PBEsol run on ordered Ag2Te0.5Se2.5 (I4/m), Bi atom occupying a Se lattice site (next to 5 Ag and 1 Te), 1 in 15 finished: energy of substitution = 0.4 eV
r2SCAN run on Mg2PtAl (P63/mmc), (0001) surface, 12.9 Å film finished: mean density of states in a window of roughly ±0.2 eV centred on EF = 0.288 states/eV per atom
DD-PBE0 run on MgCd2Se3 (Imm2), neutral Se vacancy defect (next to 2 Cd and 2 Mg), 30-atom cell finished: calculated largest eigenvalue gap in the neighborhood of the Fermi level = 2.504 eV, calculated HOMO-LUMO energy gap ΔEHL = 2.504 eV
BLYP run on Ba3InSe4Cl (I4/mcm), neutral In vacancy, 36-atom cell finished: total spin moment ms of the cell = 1 μB, largest local magnetic moment (spin contribution) = 0.422 μB
HSEsol run on ZrSnTe4 (Imma), (110) surface, 5.6 Å film (remark: doubtful: this k-mesh is coarse for a metal) finished: WF = 5.0 eV
N12 run on AuAl (Pnma), Zn atom occupying an Al lattice site, 6.25% Zn finished: mean density of states in a window of roughly ±0.4 eV centred on EF = 0.243 states/eV per atom
PBEsol run on Ni3AuZn2 (P4/mmm), (110) face, 7.9 Å film finished: WF = 4.9 eV
TM run on RuNi4Al5 (C2/m), (100) face, 11.8 Å film (remark: doubtful: it includes the strain energy of another functional's geometry) finished: specific surface energy = 2.4 J/m^2
HSE06 run on AgCd2TlS4 (I-42m), Te atom occupying a S lattice site, 1 in 16 (remark: doubtful) finished: calculated largest eigenvalue gap in the neighborhood of the Fermi level = 1.060 eV
HSE06+D3 run on Mo4S5Se2Te (Pm), sheet, 1 layer finished: cleaving energy = 0.3 J/m^2
r2SCAN run on In5NP2As2 (Cm), (010) surface, 8.2 Å film finished: ⟨dNN⟩ = 2.388 angstrom, height difference between the highest and lowest nuclei in the film = 6.945 angstrom, shortest interatomic distance = 2.084 angstrom
HSE06 run on tetragonal scheelite bismuth vanadate (I41/a) finished: calculated largest eigenvalue gap in the neighborhood of the Fermi level = 3.298 eV, calculated HOMO-LUMO energy gap ΔEHL = 3.298 eV
r2SCAN run on Ba9In4N (P-1), neutral In vacancy, 28-atom cell finished: average outward displacement of the defect's nearest neighbors = 0.089 angstrom, largest displacement of a host atom = 0.237 angstrom
r2SCAN run on CaPtAl, (100) thin film, about 7 Å thick, with Sn for the outermost Al finished: mean density of states in a window of roughly ±0.2 eV centred on EF = 0.446 states/eV per atom
HSE06 run on CdHgZn3Te5 (Cm), (010) surface, 4.4 Å film finished: calculated smallest direct gap = 2.766 eV
PBEsol run on Rh3Ga (Pm-3m), (311) face, 11.4 Å film finished: specific surface energy = 2.2 J/m^2
r2SCAN run on SrNiCu2 (R-3m), (10-10) face, 3.6 Å film finished: mean density of states in a window of roughly ±0.2 eV centred on EF = 0.910 states/eV per atom
PBEsol run on BaLaZn2Si2 (P-3m1), (11-20) face, 6.4 Å film finished: specific surface energy = 1.1 J/m^2
r2SCAN+rVV10 run on CoPt4Ni (P4/mmm), (110) face, 7.7 Å film finished: magnetic moment = 0.8 μB/atom
HISS run on Mg2PbS3 (P-3m1), (11-20) face, 5.7 Å film finished: ionisation energy = 5.0 eV
PBEsol run on Cd6Zn3HgSe2Te8 (Pm) finished: heat of formation = -0.4 eV/atom
HSE06 run on MgAu2Al (I4/mmm) finished: mean density of states in a window of roughly ±0.4 eV centred on EF = 0.218 states/eV per atom
LDA run on TiPt4, (001) film, about 14 Å thick (on the ordered crystal's own axes) finished: WF = 4.9 eV
SG4 run on Sc4Ru3Si (P4/mmm), (110) face, 6.9 Å film finished: WF = 4.2 eV